First-principles data

formula  space group  case  theory  result
Zr3Ca4BaRb6O14  #5  -  r2SCAN  enthalpy of formation -2.8 eV per atom
Nb6Ni16Ge3As4  R-3m  -  r2SCAN  density 9.02 g cm⁻³; formation energy with respect to competing phases 73 meV/atom; atomisation energy per atom 5.03 eV per atom; N(EF) 0.55 per eV per atom
magnesium titanium ruthenium oxide (Mg15Ti16RuO48)  #1  -  r2SCAN  shear modulus 92 GPa; Young's modulus 236 GPa
Sr3NiCu3 intermetallic  #12  (100) facet, non-spin-polarized  r2SCAN  surface energy γ 0.3 J/m²
strontium bismuth oxide (Sr4Bi2O)  #14  -  HSE06  calculated band gap 1.0 eV
NbAu7 intermetallic  #225  -  r2SCAN  shear modulus 21 GPa; Young's modulus 61 GPa
lithium tin vanadium oxide (Li2SnV2O6)  #62  -  r2SCAN+U  highest magnetic moment on any atom 1.52 Bohr magnetons; spontaneous magnetization 0.00 T; energetic preference for ferromagnetism over the lowest-lying alternative ordering -34 meV per magnetic atom
SrAl2C2  Fddd  -  r2SCAN  calculated band gap 1.3 eV